Simulation summary

Formula	Space group	Method	Result
Al5InN5As	P3m1, trigonal	PBEsol	C33 186.5 GPa; C44 47.17 GPa
GeSc2Te4	R-3m, rhombohedral	LDA	C33 56.87 GPa; C44 17.52 GPa
ordered Si0.5Ge0.5	R-3m, rhombohedral	LDA	C33 184.4 GPa; C44 55.55 GPa; Poisson's ratio (Voigt–Reuss–Hill average) 0.209; Vickers hardness HV from an empirical formula 9.298 GPa; aggregate compressional wave velocity VP 6.428 km s⁻¹; polycrystalline shear wave velocity 3.897 km s⁻¹
Ba2F3Cl	R3m, rhombohedral	PBEsol	C33 54.27 GPa; C44 7.84 GPa; Poisson's ratio (Voigt–Reuss–Hill average) 0.338; aggregate compressional wave velocity VP 3.580 km s⁻¹; polycrystalline shear wave velocity 1.773 km s⁻¹; Debye characteristic temperature from elastic data 206.9 K